Computed values

Task: estimate the B3LYP-D4/C-PCM with 12 explicit outer waters result for [Sn(C6H4O2)(OH)]⁻ dissolved in water (trigonal pyramidal, singlet, ligand bound by 2 phenolic O; ligand, in any protonation state: catecholate).
Answer: d_mean(Sn–O_phenolic) 2.180 Å, mean Sn–O(hydroxo) distance 2.127 Å, count of donated hydrogen bonds to outer-sphere water 1 and number of HOH···solute hydrogen bonds from the outer waters 5